Simulation summary

Compound, Symmetry, Case, Functional, Calculated E_gap [eV]
GaB5P3As3, P3m1, +1% uniaxial strain along [0001], r2SCAN meta-GGA, 0.00